[r2SCAN] interstitial H near the interface of amorphous Al2O3 on amorphous InGa3Zn2O8, 1.9 Å into the amorphous Al2O3 from interface 1, bonded to 1 O at charge +1, bonded to 1 Ga at charge -1 (remark: one site in one model; one charge is only metastable; the H stays a proton, with its electrons on the stack's own atoms; its depth differs with its charge; the same calculation in HSE06 missed its lab check): Fermi level above the amorphous InGa₃Zn₂O₈ VBM at which charge states 0 and -1 have equal formation energy = 2.26 eV
[HISS] an O vacancy near the interface of amorphous HfO2 on amorphous InGa3Zn2O8, 4.4 Å into the amorphous HfO2 from interface 1, at a site bonded to 3 Hf (remark: one site in one model; one charge is only metastable; the same calculation in HSE06 missed its lab check): Fermi level above the amorphous InGa₃Zn₂O₈ VBM at which charge states +1 and 0 have equal formation energy = 5.26 eV